TaTe4(100) on top of Co2AlSi2(11-20) / r²SCAN+rVV10 / work of separation: 1.08 J/m² / shortest distance across: 2.50 Å / contact potential: -0.18 eV
CuAl(10-1) on top of Zr3Al3C5(0001) / r²SCAN+rVV10 / work of separation: 2.31 J/m² / shortest distance across: 2.20 Å / contact potential: 1.52 eV
Ag(111) on MoN-ended MoN(11−20) (δ-MoN structure) / r²SCAN+rVV10 / work of separation: 2.12 J/m² / work of adhesion (at most twice the metal's surface energy): 2.12 J/m² / contact angle: 45 degrees / spacing: 2.39 Å
AgInS2(101) on top of rhombohedral InSe(0001) / r²SCAN+rVV10 / work of separation: 0.24 J/m² / shortest distance across: 3.18 Å / interface dipole: 0.21 eV
PdCu3(111) on top of Al(111) / r²SCAN+rVV10 / work of separation: 3.23 J/m² / shortest distance across: 2.38 Å / contact potential: 0.83 eV
Ca3Ti2O7(110) on top of YScO3(110) / r²SCAN+rVV10 / work of separation: 2.22 J/m² / shortest distance across: 1.89 Å / interface dipole: -0.96 eV
Cr(110) on C(0001) (graphite structure) / r²SCAN+rVV10 (remark: this method failed its lab check) / work of separation: 0.84 J/m² / work of adhesion (at most twice the metal's surface energy): 0.84 J/m² / contact angle: 137 degrees
Cu3TaTe4(110) on top of hexagonal MoS2(0001) / r²SCAN+rVV10 / work of separation: 0.28 J/m² / shortest distance across: 2.26 Å / interface dipole: -0.04 eV
BeO(11-20) on top of Ca3SnO(110) / r²SCAN+rVV10 / work of separation: 0.65 J/m² / shortest distance across: 2.45 Å / interface dipole: 0.85 eV
Ru(0001) on top of NdSb(100) / r²SCAN+rVV10 / work of separation: 2.54 J/m² / shortest distance across: 2.70 Å / contact potential: 1.22 eV
P21/c MoO2(010) on Pm-3m SrZrO3(100) / r²SCAN+rVV10 (remark: this method failed a lab check: work of separation) / work of separation: 1.25 J/m²
Co2Si(100) on top of Zn3P2(001) / r²SCAN+rVV10 (remark: this method failed a lab check: work of separation) / work of separation: 3.02 J/m²
NiAl(110) on top of YN(100) / r²SCAN+rVV10 (remark: this method failed a lab check: work of separation) / work of separation: 1.29 J/m²
MgSe2(100) on top of SrTiN2(001) / r²SCAN+rVV10 / work of separation: 0.85 J/m² / shortest distance across: 1.90 Å / interface dipole: 2.45 eV
YOF(0001)/Pd(001) interface / r²SCAN+rVV10 (remark: this method failed a lab check: a work of adhesion's change between two substrates) / work of separation: 0.61 J/m² / work of adhesion (at most twice the metal's surface energy): 0.61 J/m² / contact angle: 135 degrees
SrO(110)/Pt(111) interface / r²SCAN+rVV10 (remark: this method failed a lab check: a work of adhesion's change between two substrates) / work of separation: 1.58 J/m² / work of adhesion (at most twice the metal's surface energy): 1.58 J/m² / contact angle: 104 degrees
Co-terminated CoSi(111)/NiAl(110) interface / r²SCAN+rVV10 / work of separation: 3.06 J/m² / work of adhesion (at most twice the metal's surface energy): 3.06 J/m² / contact angle: 58 degrees / spacing: 1.53 Å
Ta4N5(100) on top of LiPd(10-10) / r²SCAN+rVV10 / work of separation: 2.75 J/m² / shortest distance across: 2.04 Å / contact potential: -0.96 eV
P63/mmc Tc(0001) on Fm-3m HfN(100) / r²SCAN+rVV10 / work of separation: 3.36 J/m² / shortest distance across: 2.18 Å / contact potential: 2.69 eV
SrCN2(01-12) on top of hexagonal GaN(11-20) / r²SCAN+rVV10 / work of separation: 0.91 J/m² / shortest distance across: 2.07 Å / interface dipole: -1.80 eV
BP(110) on top of AlInP2(112) [zincblende (110)] / r²SCAN+rVV10 / work of separation: 1.68 J/m² / shortest distance across: 1.96 Å / interface dipole: 0.85 eV
Fm-3m DyH2(111) on P-3m1 Ta2C(0001) / r²SCAN+rVV10 / work of separation: 2.66 J/m² / shortest distance across: 1.96 Å / contact potential: -2.01 eV
cubic CdSe(100) on top of ZnTe(100), coincidence cell 2 / r²SCAN+rVV10 / work of separation: 1.70 J/m² / shortest distance across: 2.48 Å / interface dipole: 0.10 eV
BaPd(010) on top of CoPt(101) / r²SCAN+rVV10 / work of separation: 1.79 J/m² / shortest distance across: 2.78 Å / contact potential: -2.95 eV